Calculated properties

## InP (F-43m) with Al on 3.12% of the In sites (6.1×10²⁰ cm⁻³), periodic array of neutral dopants, at the undoped r2SCAN+rVV10 lattice, no spin-orbit coupling
LAK on r2SCAN geometries results
remark: not checked against measurements
conduction band velocity normalized to the undoped band's at the level one electron per dopant would reach (corrected for the dopant array's band folding): 0.99
spectral weight of the unfolded conduction band at the hypothetical EF for n = N_dopant: 99 %
Al contribution to the conduction band at the energy reached by filling it with one electron per dopant: 1.0 %
percentage contribution of the replaced atom to the undoped conduction band, at the level it would fill to if each dopant gave one electron: 1.9 %

## orthorhombic CaAu₂ in Imma, no. 74, (111) single crystal, transport along [1-10], fully diffuse surface scattering (p = 0)
r2SCAN + a Boltzmann size-effect model results
remark: not checked against measurements; its bulk resistivity comes from a calculation that missed its lab check
thin-film resistivity at 295 K and 5 nm thickness: 38.1 uOhm cm
thin-film resistivity at 295 K and 10 nm thickness: 26.9 uOhm cm
thin-film resistivity at 295 K and 20 nm thickness: 20.8 uOhm cm

## HBr adsorbed on the ZrAl₃(110) surface, D0₂₃ structure, Al-terminated
rev-vdW-DF2 results
internal Br-H bond length of the adsorbate: 1.49 Å

## pristine NiAl(110), ordered monolayer of the thiol C6H6S (R-SH → RS* + ½ H2, R = phenyl)
rev-vdW-DF2 results
remark: this kind of calculation missed its lab check
surface coverage giving the lowest energy per molecule, out of 3.46 and 4.33: 3.46 molecules/nm²

## gas-phase dissociative electron attachment e⁻ + WO2Et2 → W(O)Et2 + O⁻
CCSD(T)//ωB97X-D3(BJ) results
remark: not checked against measurements; a ground state's spin is unsure
thermochemical reaction threshold ΔE(0 K): 6.26 eV

## Si, Sb substitutional next to a Si self-interstitial, N↑ − N↓ equivalent to 1 μB at q = +2 and 0 μB at q = +1
r²SCAN results
remark: it has rearranged away from the named sites; the pair isn't bound at some charges; such energies were too low in their lab check
vertical emission energy for radiative electron capture at charge state +2: 0.58 eV
E_opt (vertical), hole photoionization to the valence band from charge +2: 0.19 eV

## amorphous In-Ga-Zn oxide (In:Ga:Zn = 2:1:3), In atom (bonded to 6 O at 2.03 to 2.45 Å), defect-free, quenched sample 4
r²SCAN results
remark: such values missed their lab check, which had only other elements; a learned potential made the glass
nuclear quadrupole interaction constant C_Q(¹¹⁵In): -330 MHz
η (EFG): 0.17

## the reaction Ir(MeCp)(chd)* → Ir(cyclo[CH2CHCHCHCHCH])(MeCp)* + H* on Ir(211) precovered with 7.7 O per nm², 1.82 nm² cell, chd: 1,3-cyclohexadiene
RPBE//rev-vdW-DF2 results
remark: the barrier may be far too high, as the path may not begin at the reactant's lowest pose; it binds differently on the clean surface; the clean surface's value is doubtful
ETS(covered) − ETS(clean), both relative to the gas phase: 4.39 eV

## SiH3NMe2 on the bare TaC(100) surface, molecular adsorption, coverage 0.78 nm⁻²
rev-vdW-DF2 results
shortest adsorbate–surface Si–C distance: 1.84 Å

## bare ruthenium (0001) substrate, band of the N-H stretch of NH bonded to three Ru (one mode per cell) at the reacting site after the step NH2* → NH* + H* (earlier: NH2 is adsorbed alone), cell area 1.0 nm²
r2SCAN+rVV10 results
remark: not checked against measurements; the product may have lower forms
surface-normal component of the infrared intensity per cell: 24 km/mol

## Ge(110), H-capped at every top Ge atom, with Cl in place of 8.8 H per nm², 1.36 nm² surface cell
r2SCAN+rVV10 results
remark: this method missed its lab check on level shifts
HOMO level of the slab's upper half relative to vacuum: -6.25 eV
lowest empty level of the top half of the slab, measured from vacuum: -5.22 eV

## gallium vacancy near the heterointerface of pseudomorphic Al₀.₂₅Ga₀.₇₅N grown on GaN(0001), in GaN, 6.2 Å from interface 1 (GaN (0001), Ga face, against Al₀.₂₅Ga₀.₇₅N), 4 N neighbours
HSE06 results
remark: one site in one model; the defect moves or rebonds away from this site
total spin moment in charge state +3: 0.00 μ_B
d(N–N), shortest across the vacancy in the +3 charge state: 1.53 Å

## SiO₂ (amorphous, OH surface density 4.1/nm²), etch step (*O)3SiF + CF4(g) → (*O)2SiF2 + *OCF3 (CF4 breaking the Si-O back bond), Si site with initial bond lengths Si-F 1.58 Å and Si-O 1.60, 1.61, 1.63 Å, breaking the 1.63 Å bond, 1.45 nm² cell
transition-state theory on HSE06-D3(BJ)//r2SCAN+rVV10 with a CCSD(T) cluster correction results
remark: r2SCAN+rVV10 missed its lab check on barriers; one patch of a glass that a learned potential made; one site of one small amorphous model; the reference surface relaxed to a lower form; the surface is metastable, as it has a lower form
log10 of the forward rate per vacant site (s⁻¹) from the gas at a reactant partial pressure of 1 Torr and 25 °C: -50.4
log10 of the forward rate per vacant site (s⁻¹) from the gas at a reactant partial pressure of 1 Torr and 250 °C: -27.8
log10 of the forward rate per vacant site (s⁻¹) from the gas at a reactant partial pressure of 1 Torr and 600 °C: -15.6
log10 of the rate constant in s⁻¹ for reaction from the adsorbed state at 25 °C: -44.1
log10 of the rate constant in s⁻¹ for reaction from the adsorbed state at 250 °C: -20.1
log10 of the rate constant in s⁻¹ for reaction from the adsorbed state at 600 °C: -7.3

## α-Al₂O₃ in R-3c, no. 167, substitutional F on the O site next to H at an interstitial site, spin state with total moment 1 μB for defect charge +3 and 0 μB for defect charge +2, metastable form of the defect at charge +3
DD-r2SCAN results
remark: the pair isn't bound at some charges; such values missed their lab check
vertical emission energy for radiative electron capture at charge state +3: 7.24 eV
E_opt (vertical), hole photoionization to the valence band from charge +3: 2.91 eV

## cubic Mo in Im-3m, no. 229, freestanding (110) thin film (t = 4.91 nm), decomposed using atomic-sphere projections, conduction along [1-1-1] at 300 K, film of 22 atomic planes
r²SCAN results
fraction of the ballistic conductance carried by surface states (more than 75% of their weight within 5 Å of the surface): 10 %

## pristine RuAl(110), ordered monolayer of the thiol C4H10S (R-SH → RS* + ½ H2, R = butyl)
BEEF-vdW on rev-vdW-DF2 geometries results
remark: this kind of calculation missed its lab check; r2SCAN+rVV10's magnetism here may be an artefact
packing density with the lowest energy per molecule among 3.19, 3.99 and 5.32: 3.99 molecules/nm²

## additional N atom in a-Ir₄₅Ta₅₅, in one cell, at the highest saddle of the easiest endless path, with nearby atoms Ta 2.02, Ta 2.07, Ir 2.19, Ir 2.20, Ta 2.58 Å away, without zero-point energy
PBEsol on rescaled r2SCAN geometries results
remark: not checked against measurements; for H in metallic glasses such barriers are mostly above the measured ones; a learned potential made the glass
activation energy Qp for permeation from gaseous N₂ on a per-atom basis: -0.12 eV
diffusion activation energy: 2.17 eV

## C_O-H complex near the a-Al₂O₃/a-InGaZn₄O₇ interface, at a depth of 1.9 Å in amorphous InGaZn₄O₇ from interface 1
r²SCAN results
remark: one site in one model; one charge is only metastable; the glass itself may hold the carrier; the passivant doesn't stay bonded at the defect; includes a wider rearrangement of the stack; the same calculation in HSE06 missed its lab check
ε(0/-1) − E_VBM, a-InGaZn₄O₇: 1.61 eV

## monoclinic HfO2 in P21/c, interstitial Fe, net spin 3 μB at charge +1 and 2 μB at charge 0
HISS results
remark: the host also self-traps holes; such values missed their lab check
vertical transition energy for radiative hole capture, initial charge state 0: 4.23 eV

## bare Al(111) slab, F atom (bonded to Al of the surface; one of 2 alike) of reacted NF3 (split into N (on Al) and 3 × F (on Al)), surface coverage 0.91 nm⁻²
PBEsol ΔSCF on r2SCAN+rVV10 geometries results
remark: not checked against measurements; other products may be lower
F 1s binding energy shift relative to F bonded to N in gas-phase NF₃ (work function of the adsorbate-free surface added): -6.31 eV

## ZnO, substitutional Al on the Zn site next to a Zn vacancy defect, C1 geometry, q = -1
RPBE at r2SCAN's lattice results
remark: the defect has a further local mode, which wasn't calculated
mean separation of the defect's aluminum atom from 3 neighbouring oxygen atoms: 1.777 Å

## hexagonal AlN in P6₃mc, no. 186, Y_Al at an a-type edge threading dislocation, Burgers vector 1/3⟨11-20⟩, line along [0001], glide plane (1-100), core structure: 4 ring, one defect per 10.0 Å of line
r²SCAN results
dNN(Y) at the dislocation core, q = 0: 2.32 Å
Loewdin partial charge of the yttrium atom at the dislocation core, for overall defect charge 0: 1.16 e
separation between the most favourable binding site and the centre of the dislocation core in charge state 0: 0.4 Å
excess Voronoi volume, in the undecorated dislocation core, of the lowest-energy site for defect charge 0: 8.5 %

## cubic AuAl₂ in Fm-3m, no. 225, freestanding (110) thin film (t = 1.7 nm), 8 atomic layers thick, [001] transport direction, T = 300 K
RPBE on rescaled r2SCAN geometries results
remark: not checked against measurements
conductance per unit width in the ballistic limit: 14.3 G₀/nm
specific ballistic conductance Gb/A: 0.643 ×10¹⁵ S/m²
ballistic conductance per unit area relative to bulk: 0.884
conductivity ratio σ/σ_bulk assuming equal, constant relaxation times: 0.653

## adsorbate-free Nb(100), recoil ejection of Nb from the surface, single trajectory, 7.7 eV recoil of the topmost Nb atom along the outward surface normal, 9 Nb–Nb bonds to the substrate, cell area 0.87 nm², T = 0 K
r2SCAN molecular dynamics results
pull-back force on Nb at 14.4 fs: 2.17 eV/Å
pull-back force on Nb at 26.64 fs: 2.67 eV/Å
pull-back force on Nb at 43.04 fs: 2.60 eV/Å
pull-back force on Nb at 62.16 fs: 2.20 eV/Å
pull-back force on Nb at 80.99 fs: 1.79 eV/Å
pull-back force on Nb at 108.39 fs: 1.24 eV/Å

## diffusion of the pair of substitutional Cu and a vacancy on Rh sites in bulk CsCl-type RhAl
RPBE results
remark: not checked against measurements
migration energy: 3.10 eV

## AlF₃, lattice F atom given an initial recoil energy, α-AlF₃ (PKA with 2 bonded Al), 176 atoms, 0 K, recoil ~3° off [11-20], angle to closest bond 39°, closest approach of the path 0.2 Å to the F atom 4.8 Å ahead
r2SCAN molecular dynamics results
remark: not checked against measurements
stored energy of the relaxed damage for a recoil energy of 22.6 eV: 5.53 eV
stored energy of the relaxed damage for a recoil energy of 24.8 eV: 5.54 eV

## gaseous Al(SiH3)Cl2, name: dichloro(silyl)aluminium
binary-encounter-Bethe (BEB) theory on G0W0 levels//ωB97X-D3(BJ) results
remark: not checked against measurements
total electron impact ionisation cross-section at 100 eV: 13.2 Å²
total electron impact ionisation cross-section at 200 eV: 9.88 Å²
total electron impact ionisation cross-section at 500 eV: 5.51 Å²
total electron impact ionisation cross-section at 1000 eV: 3.27 Å²

## gas-phase dissociative electron attachment e⁻ + MoCl2(NCMe) → MoCl(NCMe)⁻ (rearranged) + Cl, NCMe: acetonitrile
CCSD(T)//ωB97X-D3(BJ) results
remark: not checked against measurements; some of this molecule's thresholds have a large triples correction
thermochemical reaction threshold ΔE(0 K): 2.62 eV

## hexagonal Ta₅N₆ in P6₃/mcm, no. 193, migration of the vanadium interstitial
r²SCAN results
vanadium Bader net charge in the minimum-energy state: 1.46 e
V magnetic moment in the lowest-energy configuration: 2.04 μ_B
ground-state relaxation volume: 4.9 Å^3
nearest vanadium-nitrogen separation in the lowest-energy state: 2.15 Å

## hexagonal NbN in P-6m2, no. 187, Os diffusion via vacancies, replacing nitrogen, with a nitrogen-site vacancy as its partner
PBEsol on r2SCAN geometries results
remark: not checked against measurements; activation energies built on it missed their lab check
migration energy in the (001) plane: 3.18 eV
upper bound on the 3D migration barrier: 4.41 eV
highest transition-state energy among the impurity hops, referenced to the ground-state impurity–vacancy complex: 2.19 eV

## Co(CO)₃(NO)* → Co(CO)₂(NO)* + CO* on CoSi₂(111) with Si termination and a N(CH₃)₂ precoverage of 2.7 per nm², surface cell area 1.12 nm²
harmonic transition-state theory on rev-vdW-DF2 results
remark: this method missed its lab check on clean surfaces' barriers; DFT didn't follow the whole path; may be too fast, as any rise to the separated fragments isn't counted
decadic logarithm of the forward rate coefficient in s⁻¹ at 200 °C: 5.6
decadic logarithm of the forward rate coefficient in s⁻¹ at 300 °C: 6.5
decadic logarithm of the forward rate coefficient in s⁻¹ at 400 °C: 7.1

## gas-phase abstraction Si(CH3)3(N(CH3)2) + CF3 → Si(CH2)(CH3)2(N(CH3)2) + CHF3
ωB97M-V//ωB97X-D3(BJ) results
remark: this method missed its lab check on activation energies
ΔH‡ (298 K, doublet path, vs. separated reactants): 29.9 kJ/mol